DFT results

hexagonal GaN, In_Ga center, μi = μi(pure element) for every species / rev-vdW-DF2 with HSE06 band edges (remark: not checked against measurements) / formation energy with the Fermi level at midgap: 1.67 eV / equilibrium charge state for a mid-gap Fermi level: 0.00 e
aqueous oxidation of the Si-Si bond of Si(SiH3)F2-SiH3 (a cluster model of silicon) by peracetic acid with HF, multi-step oxidation pathway, 3 extra explicit waters, 1 mol L⁻¹ pre-associated etchant / ωB97M-V/SMD//B3LYP-D4 (remark: this method missed its lab check) / effective activation Gibbs energy at 25 °C (maximum rise above the lowest preceding minimum, reactants included): 58.0 kJ mol⁻¹ / per-bond log10 TST rate (rate in s⁻¹) for 1 M preassociated etchant at T = 25 °C: 2.6
interstitial O atom in the vicinity of the a-HfO2/a-InGaZnO4 interface, d = 3.9 Å from interface 1 into a-HfO2, first shell: 3 Hf / 1 O (charge +2), 3 Hf (charge -2) / hybrid DFT (HSE06) (remark: one site in one model; the glass itself may hold the carrier; includes a wider rearrangement of the stack; the defect moves or rebonds away from this site; not converged with the cell's size; its depth differs with its charge; this method missed its lab check; includes rebonding) / ΔQ (+1/-2): 50.6 amu^½ Å
non-crystalline In–Ga–Zn oxide with [In]:[Ga]:[Zn] = 1:2:1, O atom (bonded to 1 In and 2 Ga at 1.86 to 2.16 Å) (the higher in coupling of 2 such), quenched structure 4, no defects / LAK on r2SCAN geometries (remark: such values missed their lab check; a learned potential made the glass) / ¹⁷O quadrupolar coupling constant C_Q: 5.57 MHz
reaction [Sb(OH)2(H2O)2]⁺ ⇌ [Sb(OH)3] + H2O + H⁺ in aqueous solution / r2SCAN-D4/SMD//B3LYP-D4 with no outer waters and a literature proton hydration energy (remark: the same calculation in ωB97M-V/SMD missed its lab check; the method's mean absolute error on like measurements is 4.0 log units) / acidity constant pK_a at 25 °C: -3.5
amorphous SiO2 with 4.1 OH/nm², (ethylcyclopentadienyl)(pyrrolyl)ruthenium adsorbed on a full inhibitor layer of acetic acid (bound by AcOH + OH* → C2H3O2* + H2O; 3.4 per nm²), less one molecule per cell,, at a gas pressure of 10 Pa, in a 1.45 nm² simulation cell / transition-state theory on rev-vdW-DF2//r2SCAN+rVV10 (remark: not checked against measurements; one patch of a glass that a learned potential made; the slab has a lower form; with estimated vibrations) / log10 θeq of the intact molecule at 250 °C, neglecting reactions: -5.0
AlRu (space group #221), [001] step on the (110) surface, single-height step on vicinal (430) with 14.7 Å wide terraces, no reconstruction, PBEsol lowest-energy edge at midpoint chemical potentials, minimum coordination number 8 at Al, 0.5 extra Al atoms per repeat unit with respect to the bulk and terraces / DFT (PBEsol) / drop in ledge energy per repeat length on geometry optimization: 198 meV / broken-bond count per step-edge repeat length (terrace contribution subtracted, neighbour cut-off 3.09 Å): 2 / translational period parallel to the ledge: 2.98 Å / height of the surface step: 2.11 Å
ligand-exchange intermediate for HfI4(g) + AlH(CH3)2(g) → HfHI3(g) + Al(CH3)2I(g), spin multiplicity 1, containing both the breaking and the forming bonds / PW6B95-D3(BJ)//ωB97X-D3(BJ) (remark: not checked against measurements) / H_rel (298 K, separated reactants as zero): -103.8 kJ mol⁻¹
the gas-phase dissociative electron attachment e⁻ + AlCl2(StBu) → AlCl2⁻ + StBu / B2GP-PLYP-D3(BJ)//ωB97X-D3(BJ) (remark: not checked against measurements) / thermochemical reaction threshold ΔE(0 K): 1.58 eV
gaseous TaO, name: tantalum monoxide / ωB97M-V without VV10//ωB97X-D3(BJ) / permanent electric dipole moment: 3.01 D
gas-phase dissociation SnHMe⁺ (rearranged) → SnH⁺ + CH3 / ωB97M-V//ωB97X-D3(BJ) (remark: not checked against measurements) / 0 K dissociation energy: 2.45 eV
gaseous FeCl(CO)3, name: tricarbonylchloroiron / B2GP-PLYP-D3(BJ)//ωB97X-D3(BJ) (remark: not checked against measurements; a ground state's spin is unsure) / VIE: 9.14 eV / adiabatic ionization energy (AIE): 8.29 eV / vertical electron affinity EA_v: 0.79 eV
a free-standing (211) film of 2 cation layers cut from antipolar orthorhombic (Pbca) Hf0.5Zr0.5O2, indexed on a 10.0 × 5.2 × 5.1 Å cell, Hf and Zr in alternate planes, bare / one-shot HSE06 on r2SCAN+rVV10 orbitals and geometries (remark: not checked against measurements) / E(parent bulk) − E(monoclinic P21/c bulk): 54.8 meV per cation
CH3CHCH2 adsorbed on N/Ti-terminated TiN(100) / detailed balance with unit sticking on rev-vdW-DF2 (remark: this method missed its lab check on binding energies) / base-10 logarithm of the desorption rate constant in s⁻¹ at 200 °C: 11.4 / base-10 logarithm of the desorption rate constant in s⁻¹ at 300 °C: 12.2 / base-10 logarithm of the desorption rate constant in s⁻¹ at 400 °C: 12.7
p(2×2) asymmetric-dimer reconstruction of clean Si(100), Si atom (bonded to 2 C and 2 Cl) of intact adsorbed SiMe2Cl2, coverage = 0.85/nm2 / PBEsol ΔSCF on r2SCAN+rVV10 geometries (remark: its lab check passed, but had no case like this; at best metastable, as a reacted form is lower; less sure, as electrons probably drifted into a level that the hole pulls down) / Si 2p3/2 core ionization energy (relative to the vacuum level of the surface with no adsorbate, calibrated using one experimental peak): 107.52 eV / ΔEB(Si 2p3/2) relative to the substrate line: 3.18 eV
L12 Ir3Ti / hybrid DFT (HSE06) (remark: not checked against measurements) / areal ballistic conductance for transport normal to the (001) plane: 0.816 ×10¹⁵ S/m² / areal ballistic conductance for transport normal to the (110) plane: 0.778 ×10¹⁵ S/m² / areal ballistic conductance for transport normal to the (111) plane: 0.788 ×10¹⁵ S/m² / direction-averaged specific Sharvin conductance: 0.794 ×10¹⁵ S/m²
4H-SiC(0001) surface with each topmost Si atom terminated by one OH group, band of the antisymmetric C-H stretch of CH3 bonded to Si (6 modes per cell) at the reacting site after the step O-H* + SiMe3(NMe2) → O-SiMe3* + HNMe2, 1.0 nm² per periodic cell / r2SCAN+rVV10 (remark: not checked against measurements; an idealized termination; the product may have lower forms) / IIR per cell (E ⊥ surface): 16 km/mol
amorphous In-Ga-Zn oxide (In:Ga:Zn = 2:3:1), In atom (neighbours O at 2.14, 2.14, 2.14, 2.22, 2.24 and 2.32 Å; nearest metal Zn at 3.17 Å; 4.65 Å from the defect) at an O vacancy (charge +1; the missing O was bonded to 1 In, 1 Ga and 1 Zn; nearest metals Ga at 1.7 Å, Zn at 2.0 Å, In at 2.1 Å, In at 3.2 Å and Zn at 3.5 Å) / LAK on r2SCAN geometries (remark: not checked against measurements; a learned potential made the glass; the isotropic part lacks core polarization; this form is never the stable one in HSE06) / isotropic hyperfine constant A_iso of ¹¹⁵In: 48.8 MHz / ¹¹⁵In hyperfine coupling tensor principal component (smallest in magnitude): 47.5 MHz / principal hyperfine parameter Aii of ¹¹⁵In (second largest in magnitude): 47.6 MHz / ¹¹⁵In HFCC (largest-magnitude principal component): 51.3 MHz
non-crystalline InGaZnO4 formed by cooling at 270 kelvin per picosecond, O atom (bonded to 1 In and 2 Zn at 1.88 to 2.04 Å), quenched structure 2, no defects / r2SCAN with semicore states (remark: such values missed their lab check; a learned potential made the glass) / ¹⁷O quadrupolar coupling constant C_Q: 5.22 MHz
gaseous Ru(OH), name: hydroxoruthenium / B2GP-PLYP-D3(BJ)//ωB97X-D3(BJ) (remark: not checked against measurements) / VIE: 7.72 eV / adiabatic ionization energy (AIE): 7.62 eV
lone Li atom on a substrate-free pristine GaSe single layer / HSE06+rVV10 on r2SCAN+rVV10 geometries (remark: the same calculation in r2SCAN+rVV10 missed its lab check; may not be converged) / E_ads at the most favorable site, referenced to the isolated atom, positive for binding: 0.92 eV / ETS (through-sheet penetration, free atom = 0): -0.01 eV
transition state for diffusion of N into the stepped Ir(211) surface, N coverage 1.4 × 10¹⁴ cm⁻², lowest-energy adsorption site ↔ lowest-energy subsurface site no deeper than 2.15 Å / rev-vdW-DF2 / height of the nitrogen atom over the uppermost atoms of the pristine surface: -0.62 Å / nearest-neighbor N–Ir distance: 1.83 Å / partial charge on N from Bader analysis: -0.74 e
amorphous HfO2 with 6.7 OH groups/nm², Hf atom (bonded to 3 N and 5 C, and to O of the surface) of intact adsorbed HfCp(NMe2)3, coverage = 0.84/nm2 / PBEsol ΔSCF on r2SCAN+rVV10 geometries (remark: its lab check passed, but had no case like this; one small patch, and a learned potential made the glass; its calibration, in a metal, may not carry over; at best metastable, as a reacted form is lower; a bond of the surface opens; less sure for a transition metal in a compound) / Hf 4f7/2 core ionization energy (relative to the vacuum level of the surface with no adsorbate, calibrated using one experimental peak): 20.25 eV
amorphous Al2O3 with 7.2 OH groups/nm², F atom (in F2S; bonded to S; one of 2 alike) of reacted SF4 (split into F2OS (with O from the slab, with no bond to the surface), HF (with H from the slab, with no bond to the surface) and F (on Al)), coverage = 0.90/nm2 / HSE06 ΔSCF on r2SCAN+rVV10 geometries (remark: not checked against measurements; one small patch, and a learned potential made the glass; the surface is metastable, as it has a lower form; other products may be lower) / F 1s core-level shift vs. the mean of the non-equivalent S-bonded F sites in gaseous SF4: -1.82 eV
copper incorporated on the silicon sublattice at the [1-10]-axis (112) symmetric tilt grain boundary of C11b-phase MoSi2, with 4.89 solute atoms per square nanometre / PBEsol + Landauer transport (remark: the same calculation in r2SCAN missed its lab check on pure metals' clean boundaries; may not be converged; sensitive to the cell, as the crystal has few channels) / added area-specific resistance vs. the undoped boundary: 3 fΩ m² / Sharvin-corrected specific resistance: 16.7 fΩ m² / mean electron reflectivity: 70.7 % / Landauer conductance per unit area: 0.04236 ×10¹⁵ S/m²
a-InGaO (In:Ga = 1:1), O atom (bonded to 1 In and 2 Ga; 3.48 Å from the defect) at an O vacancy (charge 0; the missing O was bonded to 1 In and 2 Ga; nearest metals Ga at 1.6 Å, In at 2.2 Å, Ga at 3.1 Å, Ga at 3.7 Å and In at 3.8 Å) / HSE06 on r2SCAN geometries (remark: such values missed their lab check; a learned potential made the glass; the sign means little, as η is near 1) / ¹⁷O quadrupolar coupling constant C_Q: 3.43 MHz
bond scission of adsorbed BH2Cl that gives BHCl* and H* on rhodium (211) / rev-vdW-DF2 (remark: this method missed its lab check) / ETS − EIS, with the adsorbed reactant as initial state: 0.05 eV / ETS relative to the gas-phase reactant: -2.47 eV
gas-phase dissociative electron attachment e⁻ + SnMe(NH2)2 → SnMe(NH2) + NH2⁻ / B2GP-PLYP-D3(BJ)//ωB97X-D3(BJ) (remark: not checked against measurements) / thermochemical reaction threshold ΔE(0 K): 0.90 eV
an adlayer of AlCl on Cu(111), 0.9 nm² cell / r2SCAN+rVV10//rev-vdW-DF2 (remark: not checked against measurements) / average adsorption energy per adsorbate at a coverage of 1.1 nm⁻² (negative if bound): -2.64 eV / average adsorption energy per adsorbate at a coverage of 6.7 nm⁻² (negative if bound): -2.80 eV / average adsorption energy per adsorbate at a coverage of 10.0 nm⁻² (negative if bound): -2.70 eV
Cu2O (space group #224), Sr_Cu center / DFT (r2SCAN) / nearest-neighbour distance dNN of Sr (neighbour: O), charge +1: 2.34 Å / Δr(Sr) from the lattice site, q = +1: 0.82 Å
homogeneous gas-phase silylation step MoCl4 + SiH2Cl2 → Mo(SiHCl2)Cl3 + HCl / CCSD(T)//ωB97X-D3(BJ) (ωB97X-V for some structures) (remark: not checked against measurements; its basis overbinds saddles with such heavy atoms, so the barrier is probably too low) / ΔH‡(298 K) relative to separated reactants on the triplet surface: 140.9 kJ mol⁻¹
gas-phase dissociative electron attachment e⁻ + Hf(NMe2)2(OMe) → Hf(NMe2)2⁻ + OCH3 / B2GP-PLYP-D3(BJ)//ωB97X-D3(BJ) (remark: not checked against measurements) / thermochemical reaction threshold ΔE(0 K): 5.06 eV